DFT results

[LC-ωPBE-D3(BJ)/SMD//B3LYP-D4 with no outer waters] ligand exchange reaction [Mn(H2O)6]²⁺ + C2H3N3 → [Mn(C2H3N3)(H2O)5]²⁺ + H2O in water, ligand, in any protonation state: 1,2,4-triazole (remark: the same calculation in ωB97M-V/SMD missed its lab check; the method's mean absolute error on like measurements is 8.8 log units): log10 of the binding constant at 25 °C = 0.6
[LC-ωPBE-D3(BJ)/SMD//B3LYP-D4 with no outer waters] reaction [Ce(H2O)8]³⁺ + F⁻ ⇌ [CeF(H2O)7]²⁺ + H2O in aqueous solution (remark: the same calculation in ωB97M-V/SMD missed its lab check; the method's mean absolute error on like measurements is 8.8 log units): log10 of the binding constant at 25 °C = 17.7
[LC-ωPBE-D3(BJ)/SMD//B3LYP-D4 with no outer waters] complexation reaction [Ce(H2O)8]³⁺ + C2O4²⁻ = [Ce(C2O4)(H2O)6]⁺ + 2 H2O in water, ligand, in any protonation state: oxalate (remark: the same calculation in ωB97M-V/SMD missed its lab check; the method's mean absolute error on like measurements is 8.8 log units): log10 of the binding constant at 25 °C = 14.4
[r2SCAN-D4/SMD//B3LYP-D4 with 12 explicit outer waters] the aqueous equilibrium [Al(H2O)6]³⁺ + H2NSO3⁻ ⇌ [Al(H2NSO3)(H2O)5]²⁺ + H2O, ligand, in any protonation state: sulfamate (remark: the same calculation in ωB97M-V/SMD missed its lab check; the method's mean absolute error on like measurements is 1.9 log units): log10 of the binding constant at 25 °C = -1.6
[ωB97M-V/SMD//B3LYP-D4 with no outer waters] [Cd(H2O)7]²⁺ + C2H2N3⁻ = [Cd(C2H2N3)(H2O)5]⁺ + 2 H2O (aqueous), ligand, in any protonation state: 1,2,4-triazole (remark: this method missed its lab check; the method's mean absolute error on like measurements is 8.1 log units): log10 of the binding constant at 25 °C = 9.3, standard Gibbs energy of reaction at 25 °C = -53.2 kJ/mol
[ωB97M-V/C-PCM//B3LYP-D4 with no outer waters] ligand substitution reaction of [Ba(H2O)9]²⁺ with C6H5O7³⁻ that produces [Ba(C6H5O7)(H2O)5]⁻ and 4 H2O in aqueous medium, ligand, in any protonation state: citrate (remark: the same calculation in ωB97M-V/SMD missed its lab check): log10 of the binding constant at 25 °C = 16.1
[r2SCAN-D4/SMD//B3LYP-D4 with no outer waters] reaction of [In(H3SiO4)(H2O)5]²⁺ with H3SiO4⁻ in water to give [In(H3SiO4)2(H2O)4]⁺ and H2O, ligand, in any protonation state: silicate (remark: the same calculation in ωB97M-V/SMD missed its lab check; the method's mean absolute error on like measurements is 8.8 log units): log10 of the binding constant at 25 °C = 15.0
[r2SCAN-D4/SMD//B3LYP-D4 with no outer waters] [In(H2O)6]³⁺(aq) + C2H4NO2⁻(aq) ⇌ [In(C2H4NO2)(H2O)4]²⁺(aq) + 2 H2O, ligand, in any protonation state: glycinate (remark: the same calculation in ωB97M-V/SMD missed its lab check; the method's mean absolute error on like measurements is 8.8 log units): log10 of the binding constant at 25 °C = 19.9
[ωB97M-V/SMD//B3LYP-D4 with 12 explicit outer waters plus a DLPNO-CCSD(T) correction found without them] reaction of [Pd(H2O)4]²⁺ with C3H3N2⁻ in water to give [Pd(C3H4N2)(OH)(H2O)2]⁺ and H2O, ligand, in any protonation state: imidazole (remark: the same calculation in ωB97M-V/SMD missed its lab check; the method's mean absolute error on like measurements is 2.3 log units; a structure keeps a stray imaginary mode): log10 of the binding constant at 25 °C = 24.9
[PBE0-D3(BJ)/SMD//B3LYP-D4 with 12 explicit outer waters] aqueous equilibrium [Ba(H2O)9]²⁺ + C2H4O7P2⁴⁻ ⇌ [Ba(C2H4O7P2)(H2O)4]²⁻ + 5 H2O, ligand, in any protonation state: 1-hydroxyethane-1,1-diphosphonate (remark: the same calculation in ωB97M-V/SMD missed its lab check; the method's mean absolute error on like measurements is 2.2 log units): log10 of the binding constant at 25 °C = 5.4
[PBE0-D3(BJ)/SMD//B3LYP-D4 with no outer waters] reaction [Ni(H2O)6]²⁺ + C5H7NO4²⁻ ⇌ [Ni(C5H7NO4)(H2O)3] + 3 H2O in aqueous solution, ligand, in any protonation state: L-glutamate (remark: the same calculation in ωB97M-V/SMD missed its lab check; the method's mean absolute error on like measurements is 8.8 log units): log10 of the binding constant at 25 °C = 22.8
[ωB97M-V/C-PCM//B3LYP-D4 with no outer waters] ligand-exchange equilibrium [Ru(H2O)6]²⁺ + C2H7NO ⇌ [Ru(C2H7NO)(H2O)4]²⁺ + 2 H2O in water, ligand, in any protonation state: ethanolamine (remark: the same calculation in ωB97M-V/SMD missed its lab check): log10 of the binding constant at 25 °C = 13.3
[PBE0-D3(BJ)/SMD//B3LYP-D4 with 12 explicit outer waters] aqueous equilibrium [Co(H2O)6]²⁺ + C2H4O7P2⁴⁻ ⇌ [Co(C2H4O7P2)(H2O)4]²⁻ + 2 H2O, ligand, in any protonation state: 1-hydroxyethane-1,1-diphosphonate (remark: the same calculation in ωB97M-V/SMD missed its lab check; the method's mean absolute error on like measurements is 2.2 log units): log10 of the binding constant at 25 °C = 17.2
[r2SCAN-D4/SMD//B3LYP-D4 with 12 explicit outer waters] the aqueous equilibrium [Cu(H2O)6]²⁺ + H2P2O7²⁻ ⇌ [Cu(H2P2O7)(H2O)5] + H2O, ligand, in any protonation state: pyrophosphate (remark: the same calculation in ωB97M-V/SMD missed its lab check; the method's mean absolute error on like measurements is 1.9 log units): log10 of the binding constant at 25 °C = 3.9
[r2SCAN-D4/SMD//B3LYP-D4 with no outer waters] complexation reaction [AuI(H2O)] + I⁻ ⇌ [AuI2]⁻ + H2O in aqueous solution (remark: the same calculation in ωB97M-V/SMD missed its lab check; the method's mean absolute error on like measurements is 8.8 log units): log10 of the binding constant at 25 °C = 14.7
[ωB97M-V/SMD//B3LYP-D4 with 12 explicit outer waters plus a DLPNO-CCSD(T) correction found without them] the aqueous equilibrium [Ag(NH3)3]⁺ + NH3 ⇌ [Ag(NH3)4]⁺ (remark: the same calculation in ωB97M-V/SMD missed its lab check; the method's mean absolute error on like measurements is 2.3 log units; a species often fell apart among outer waters): log10 of the binding constant at 25 °C = -0.6
[ωB97M-V/SMD//B3LYP-D4 with no outer waters] [Ru(H2O)6]³⁺(aq) + C2H4NO2⁻(aq) ⇌ [Ru(C2H4NO2)(H2O)4]²⁺(aq) + 2 H2O, ligand, in any protonation state: glycinate (remark: this method missed its lab check; the method's mean absolute error on like measurements is 8.1 log units): log10 of the binding constant at 25 °C = 28.3, standard Gibbs energy of reaction at 25 °C = -161.7 kJ/mol
[PBE0-D3(BJ)/SMD//B3LYP-D4 with 12 explicit outer waters] reaction [Ru(H2O)6]³⁺ + Br⁻ ⇌ [RuBr(H2O)5]²⁺ + H2O in aqueous solution (remark: the same calculation in ωB97M-V/SMD missed its lab check; the method's mean absolute error on like measurements is 2.2 log units): log10 of the binding constant at 25 °C = 1.4
[LC-ωPBE-D3(BJ)/SMD//B3LYP-D4 with no outer waters] [Zn(H2O)6]²⁺ + C7H5N2⁻ = [Zn(C7H6N2)(OH)(H2O)2]⁺ + 3 H2O (aqueous), ligand, in any protonation state: benzimidazole (remark: the same calculation in ωB97M-V/SMD missed its lab check; the method's mean absolute error on like measurements is 8.8 log units): log10 of the binding constant at 25 °C = 16.4
[PBE0-D3(BJ)/SMD//B3LYP-D4 with 12 explicit outer waters] the aqueous equilibrium [Sn(NH3)4]²⁺ + NH3 ⇌ [Sn(NH3)5]²⁺ (remark: the same calculation in ωB97M-V/SMD missed its lab check; the method's mean absolute error on like measurements is 2.2 log units): log10 of the binding constant at 25 °C = 0.7
[PBE0-D3(BJ)/SMD//B3LYP-D4 with 12 explicit outer waters] [Cu(H2O)6]²⁺ + F⁻ = [CuF(H2O)5]⁺ + H2O in aqueous solution (remark: the same calculation in ωB97M-V/SMD missed its lab check; the method's mean absolute error on like measurements is 2.2 log units): log10 of the binding constant at 25 °C = 2.6
[r2SCAN-D4/SMD//B3LYP-D4 with 12 explicit outer waters] ligand substitution reaction [Bi(NH3)4(H2O)4]³⁺ + NH3 → [Bi(NH3)5(H2O)3]³⁺ + H2O in water (remark: the same calculation in ωB97M-V/SMD missed its lab check; the method's mean absolute error on like measurements is 1.9 log units): log10 of the binding constant at 25 °C = -0.4
[ωB97M-V/C-PCM//B3LYP-D4 with no outer waters] the aqueous equilibrium [Cd(H2O)7]²⁺ + C2O4²⁻ ⇌ [Cd(C2O4)(H2O)4] + 3 H2O, ligand, in any protonation state: oxalate (remark: the same calculation in ωB97M-V/SMD missed its lab check): log10 of the binding constant at 25 °C = 17.4
[r2SCAN-D4/SMD//B3LYP-D4 with 12 explicit outer waters] ligand exchange reaction [Zn(H2O)6]²⁺ + CH4N2S → [Zn(CH4N2S)(H2O)5]²⁺ + H2O in water, ligand, in any protonation state: thiourea (remark: the same calculation in ωB97M-V/SMD missed its lab check; the method's mean absolute error on like measurements is 1.9 log units; a structure keeps a stray imaginary mode): log10 of the binding constant at 25 °C = -0.8
[r2SCAN-D4/SMD//B3LYP-D4 with no outer waters] [Ca(H2O)9]²⁺ + C5H7O2⁻ = [Ca(C5H7O2)(H2O)5]⁺ + 4 H2O (aqueous), ligand, in any protonation state: acetylacetonate (remark: the same calculation in ωB97M-V/SMD missed its lab check; the method's mean absolute error on like measurements is 8.8 log units): log10 of the binding constant at 25 °C = 12.4
[ωB97M-V/SMD//B3LYP-D4 with 12 explicit outer waters] the aqueous equilibrium [Ga(H2O)6]³⁺ + C3H10N2 ⇌ [Ga(C3H10N2)(H2O)4]³⁺ + 2 H2O, ligand, in any protonation state: 1,3-diaminopropane (remark: this method missed its lab check; the method's mean absolute error on like measurements is 1.8 log units): log10 of the binding constant at 25 °C = 10.0, standard Gibbs energy of reaction at 25 °C = -57.3 kJ/mol
[r2SCAN-D4/SMD//B3LYP-D4 with no outer waters] the aqueous equilibrium [Fe(NH2OH)2(H2O)4]³⁺ + NH2OH ⇌ [Fe(NH2OH)3(H2O)3]³⁺ + H2O, ligand, in any protonation state: hydroxylamine (remark: the same calculation in ωB97M-V/SMD missed its lab check; the method's mean absolute error on like measurements is 8.8 log units): log10 of the binding constant at 25 °C = 6.9
[r2SCAN-D4/SMD//B3LYP-D4 with no outer waters] reaction [YF5(H2O)]²⁻ + F⁻ ⇌ [YF6]³⁻ + H2O in aqueous solution (remark: the same calculation in ωB97M-V/SMD missed its lab check; the method's mean absolute error on like measurements is 8.8 log units): log10 of the binding constant at 25 °C = 8.3
[ωB97M-V/SMD//B3LYP-D4 with 12 explicit outer waters] anation of [Ru(H2O)6]³⁺ by C7H5N2⁻ in aqueous medium to yield [Ru(C7H6N2)(OH)(H2O)4]²⁺ and H2O, ligand, in any protonation state: benzimidazole (remark: this method missed its lab check; the method's mean absolute error on like measurements is 1.8 log units): log10 of the binding constant at 25 °C = 22.2, standard Gibbs energy of reaction at 25 °C = -126.5 kJ/mol
[ωB97M-V/SMD//B3LYP-D4 with 12 explicit outer waters plus a DLPNO-CCSD(T) correction found without them] displacement of 2 H2O from [BiF(H2O)7]²⁺ by F⁻ to yield [BiF2(H2O)5]⁺ in water (remark: the same calculation in ωB97M-V/SMD missed its lab check; the method's mean absolute error on like measurements is 2.3 log units): log10 of the binding constant at 25 °C = 5.5
[ωB97M-V/SMD//B3LYP-D4 with 12 explicit outer waters] reaction of [Cu(H2O)6]²⁺ with NCS⁻ in water to give [Cu(NCS)(H2O)5]⁺ and H2O, ligand, in any protonation state: thiocyanate (remark: this method missed its lab check; the method's mean absolute error on like measurements is 1.8 log units): log10 of the binding constant at 25 °C = 4.0, standard Gibbs energy of reaction at 25 °C = -22.7 kJ/mol
[PBE0-D3(BJ)/SMD//B3LYP-D4 with no outer waters] the aqueous equilibrium [In(H2O)6]³⁺ + C5H7O2⁻ ⇌ [In(C5H7O2)(H2O)4]²⁺ + 2 H2O, ligand, in any protonation state: acetylacetonate (remark: the same calculation in ωB97M-V/SMD missed its lab check; the method's mean absolute error on like measurements is 8.8 log units; a structure keeps a stray imaginary mode): log10 of the binding constant at 25 °C = 20.4